| crystal | system | theory | remark | result |
|---|---|---|---|---|
| cleavage reaction H$_2$O$_2$(a) → 2 OH(a) on the CO-covered Ir(111) facet (7.8 CO per square nanometre) | 1.03 nm² cell | optB88-vdW//rev-vdW-DF2 | the same calculation in rev-vdW-DF2 missed its lab check on clean surfaces' barriers; the layer rearranges into a higher form than its reference, and a lower one may exist; any barrier to entering the layer is left out | energy of the activated complex relative to the reactant in the gas phase -0.35 eV |
| Al(C$_2$H$_5$)$_3$* → Al(C$_2$H$_5$)$_2$* + C$_2$H$_5$* on Al-terminated RuAl(100) with 7.4 CO nm⁻² preadsorbed | 1.07 nm² cell | optB88-vdW//rev-vdW-DF2 | the same calculation in rev-vdW-DF2 missed its lab check on clean surfaces' barriers; the barrier may be too high, as the path starts above the reactants' lowest state; the surface itself rearranges; the layer rearranges into a higher form than its reference, and a lower one may exist; any barrier to entering the layer is left out; an earlier saddle may be higher | energy of the activated complex relative to the reactant in the gas phase -0.58 eV |
| the reaction chd* → cyclo[CH2CHCHCHCHCH]* + H* on Ru(0001) precovered with 1.9 (MeCp) per nm² | 1.59 nm² cell, chd: 1,3-cyclohexadiene | optB88-vdW//rev-vdW-DF2 | the same calculation in rev-vdW-DF2 missed its lab check on clean surfaces' barriers; any barrier to entering the layer is left out | energy of the activated complex relative to the reactant in the gas phase -1.68 eV |
| NH$_3$* → NH$_2$* + H* on Mo(321) precovered with 7.2 Br/nm² | 1.11 nm² cell | RPBE//rev-vdW-DF2 | any barrier to entering the layer is left out | energy of the activated complex relative to the reactant in the gas phase 0.61 eV |
| the reaction HCOOH* → CHOH* + O* on Rh(111) precovered with 1.3 (Cp) per nm² | 1.57 nm² cell | r2SCAN+rVV10//rev-vdW-DF2 | the same calculation in rev-vdW-DF2 missed its lab check on clean surfaces' barriers; any barrier to entering the layer is left out; the slab's lower magnetic state isn't used | energy of the activated complex relative to the reactant in the gas phase 0.07 eV |
| reaction Ni(CH2CHCH2)(Cp)* → Ni(CH2CHCH2)* + (Cp)* on Al/Ni-terminated NiAl(110) precovered with 10.7 H per nm² | 0.94 nm² cell | RPBE//rev-vdW-DF2 | a lower path may have been missed; DFT didn't follow the whole path | energy of the activated complex relative to the reactant in the gas phase 1.36 eV |
| elementary step CoH(PF$_3$)$_4$* → Co(PF$_3$)$_4$* + H* on the Si termination of CoSi$_2$(111) at 6.1 nm⁻² Co precoverage | 1.49 nm² cell | r2SCAN+rVV10//rev-vdW-DF2 | the same calculation in rev-vdW-DF2 missed its lab check on clean surfaces' barriers; the barrier may be far too high, as the path may not begin at the reactant's lowest pose; may include the slab's own magnetism; the program warned about an electronic state; only an estimate, as no saddle converged | energy of the activated complex relative to the reactant in the gas phase -0.99 eV |
| reaction Ni(EtCp)2* → Ni(EtCp)* + (EtCp)* on Ni/Si-terminated NiSi(111) precovered with 5.2 Cl per nm² | 1.54 nm² cell | RPBE//rev-vdW-DF2 | the layer rearranges into a higher form than its reference, and a lower one may exist; the search may have missed a lower arrangement of the layer; a lower path may have been missed; any barrier to entering the layer is left out; DFT didn't follow the whole path; the saddle is mainly another motion than the bond's breaking | energy of the activated complex relative to the reactant in the gas phase 2.18 eV |
| elementary step Ta(CH$_3$)$_3$Cl$_2$* → Ta(CH$_2$)(CH$_3$)$_2$Cl$_2$* + H* on the Si termination of TaSi$_2$(10$\bar{1}$2) at 7.9 nm⁻² Cl precoverage | 1.53 nm² cell | rev-vdW-DF2 | this method missed its lab check on clean surfaces' barriers; the surface itself rearranges; counts from the reactant's rearranged layer; the top may be too high, as its layer is in a higher form than the reactant's; may include a further rebuilding of the surface | energy of the activated complex relative to the reactant in the gas phase 1.89 eV |
| reaction Ti(N(CH3)2)2Cl2* → Ti(N(CH3)2)2Cl* + Cl* on Al-terminated Al3Ti(110) precovered with 17.1 H per nm² | 1.4 nm² cell | RPBE//rev-vdW-DF2 | the barrier may be far too high, as the path may not begin at the reactant's lowest pose; the layer rearranges into a higher form than its reference, and a lower one may exist; the search may have missed a lower arrangement of the layer; any barrier to entering the layer is left out; the top lies below the separated reactants or products | energy of the activated complex relative to the reactant in the gas phase 0.42 eV |
| the reaction Si3H8* → SiH3SiH2* + SiH3* on Ru/Si-terminated CsCl-type RuSi(110) precovered with 7.2 Cl per nm² | 0.97 nm² cell | optB88-vdW//rev-vdW-DF2 | the same calculation in rev-vdW-DF2 missed its lab check on clean surfaces' barriers; the surface itself rearranges; the layer rearranges into a higher form than its reference, and a lower one may exist; any barrier to entering the layer is left out; only an estimate, as no saddle converged | energy of the activated complex relative to the reactant in the gas phase -1.42 eV |
| the reaction SiH2I2* → SiH2I* + I* on Si-terminated C54-TiSi2(111) precovered with 10.3 CH3 per nm² | 1.36 nm² cell | RPBE//rev-vdW-DF2 | the layer has a lower arrangement that the search missed; the surface itself rearranges; counts from the reactant's rearranged layer; may include a further rebuilding of the surface; the barrier may be too low, as DFT didn't follow the whole path | energy of the activated complex relative to the reactant in the gas phase 2.18 eV |
| elementary step MoO$_2$Br$_2$* → MoOBr$_2$* + O* on the Si termination of Mo$_3$Si(110) at 7.4 nm⁻² Cl precoverage | 1.35 nm² cell | optB88-vdW//rev-vdW-DF2 | the same calculation in rev-vdW-DF2 missed its lab check on clean surfaces' barriers; the saddle has no imaginary mode on a rigid slab; the layer rearranges into a higher form than its reference, and a lower one may exist | energy of the activated complex relative to the reactant in the gas phase -0.60 eV |
| dissociation of adsorbed CH$_2$CCH$_2$ into adsorbed CH$_2$CCH and H on Co(0001) | - | optB88-vdW//rev-vdW-DF2 | the same calculation in rev-vdW-DF2 missed its lab check; the saddle is mainly another motion than the bond's breaking | energy of the activated complex relative to the reactant in the gas phase -1.34 eV |
| Si$_3$H$_8$* → SiH$_3$SiH$_2$* + SiH$_3$* on tetragonal MoSi$_2$(112) (Si-terminated) with 8.1 Cl/nm² preadsorbed | 1.24 nm² cell | rev-vdW-DF2 | this method missed its lab check on clean surfaces' barriers; the layer has a lower arrangement that the search missed; the surface itself rearranges; the layer rearranges into a higher form than its reference, and a lower one may exist; may include a further rebuilding of the surface; DFT didn't follow the whole path | energy of the activated complex relative to the reactant in the gas phase 2.30 eV; ΔE$_a$,app (covered − clean), with gas-phase reference states 2.32 eV |
| reaction SiH3N(CH3)2* → N(CH3)2* + SiH3* on Si-terminated MnP-type RhSi(011) (axes b < a < c) precovered with 3.8 N(CH3)2 per nm² | 1.58 nm² cell | RPBE//rev-vdW-DF2 | the layer rearranges into a higher form than its reference, and a lower one may exist; any barrier to entering the layer is left out; only an estimate, as no saddle converged | energy of the activated complex relative to the reactant in the gas phase 1.99 eV |